Formula; System; Functional; Remark; Result
amorphous Si₃N₄ with 4.3 NH₂ and 4.3 NH per 100 Å² of surface; "reaction [C5H7O2]* + HfCp(OMe)3 → OMe* + [C5H7O2]Hf(C5H5)(OMe)2 (HfCp(OMe)3 = (cyclopentadienyl)trimethoxohafnium) at a full inhibitor layer of acetylacetone (enol) (bound by Hacac + NH2* → C5H7O2* + NH3; 3.4 per nm²), supercell area of 1.16 nm²"; ωB97M-V//r2SCAN+rVV10; "not checked against measurements; from a constrained structure, not a true saddle; its edge-sharing tetrahedra may be unusually reactive; one patch of a glass that a learned potential made; the slab has a lower form"; "transition-state energy (relative to the separated reactants) 3.34 eV; activation barrier (from the adsorbed state) 4.27 eV"
a-SiO₂ with a surface OH coverage of 4.1 per nm²; "reaction O-H* + HfCp2Me2 → O-Hf(C5H5)2Me* + CH4 (HfCp2Me2 = bis(cyclopentadienyl)dimethylhafnium) at a full inhibitor layer of acetic acid (bound by AcOH + OH* → C2H3O2* + H2O; 3.4 per nm²), supercell area of 1.45 nm²"; r2SCAN+rVV10; "not checked against measurements; one patch of a glass that a learned potential made; the slab has a lower form"; "transition-state energy (relative to the separated reactants) 0.84 eV; activation barrier (from the adsorbed state) 1.64 eV; shift of the transition-state energy by the inhibitor (inhibited less uninhibited surface, each at its best site) 1.57 eV"